First-principles data

CCSD(T)//ωB97X-D3(BJ) gives the gas-phase ion-pair formation e⁻ + InMe(nBu) → In(nBu)⁺ + CH3⁻ + e⁻ (remark: not checked against measurements) a thermodynamic energy threshold E_thr at 0 K of 7.94 eV.
CCSD(T)//ωB97X-D3(BJ) predicts that the gas-phase ion-pair formation e⁻ + GeMe3(SiH3) → GeMe3⁺ + SiH3⁻ + e⁻ (remark: not checked against measurements) has a thermodynamic energy threshold E_thr at 0 K of 8.13 eV.
CCSD(T)//ωB97X-D3(BJ) gives the gas-phase dissociative ionization e⁻ + Hdmpd → (CH3)2CCHC(CH2)2 + H⁺ + 2 e⁻ (parent molecule: 2,4-dimethyl-1,3-pentadiene) a thermodynamic energy threshold E_thr at 0 K of 17.38 eV.
CCSD(T)//ωB97X-D3(BJ) gives electron-impact cracking of RhBr(CO)₃ gas to Rh(CO)₃⁺ + Br + 2e⁻ (remark: not checked against measurements) a thermodynamic energy threshold E_thr at 0 K of 10.67 eV.
B2GP-PLYP-D3(BJ)//ωB97X-D3(BJ) gives the gas-phase ion-pair formation e⁻ + AlMe3(thf) → AlMe2(thf)⁺ + CH3⁻ + e⁻ (thf: tetrahydrofuran) (remark: not checked against measurements) a thermodynamic energy threshold E_thr at 0 K of 8.07 eV.
PBE0-D3(BJ)//ωB97X-D3(BJ) predicts that dissociative electron capture by gaseous ZrCl(OH) to give Zr(OH) + Cl⁻ (remark: not checked against measurements; a ground state's spin is unsure) has a thermodynamic energy threshold E_thr at 0 K of 1.85 eV.
r2SCAN-D4//ωB97X-D3(BJ) gives the gas-phase dissociative ionization e⁻ + BH2(iPr) → BH2 + iPr⁺ + 2 e⁻ (remark: not checked against measurements) a thermodynamic energy threshold E_thr at 0 K of 11.24 eV.
PBE0-D3(BJ)//ωB97X-D3(BJ) predicts that the electron-impact fragmentation of WCl₅(C₂H₄) gas into the cation WCl₄(C₂H₄)⁺ and the atomic anion Cl⁻ (remark: not checked against measurements) has a thermodynamic energy threshold E_thr at 0 K of 6.98 eV.
CCSD(T)//ωB97X-D3(BJ) predicts that the gas-phase ion-pair formation e⁻ + Al(SiH3) → Al⁺ + SiH3⁻ + e⁻ (remark: not checked against measurements) has a thermodynamic energy threshold E_thr at 0 K of 7.02 eV.
CCSD(T)//ωB97X-D3(BJ) gives the gas-phase dissociative electron attachment e⁻ + SnH2Et2 → SnH2Et⁻ + C2H5 (remark: not checked against measurements) a thermodynamic energy threshold E_thr at 0 K of 1.00 eV.
r2SCAN-D4//ωB97X-D3(BJ) predicts that the gas-phase dissociative ionization e⁻ + BH2(SiMe3) → BH(SiMe3)⁺ + H + 2 e⁻ (remark: not checked against measurements) has a thermodynamic energy threshold E_thr at 0 K of 11.12 eV.
B2GP-PLYP-D3(BJ)//ωB97X-D3(BJ) gives electron-impact cracking of GeH₃I gas to GeH₃⁺ + I + 2e⁻ (remark: not checked against measurements) a thermodynamic energy threshold E_thr at 0 K of 10.75 eV.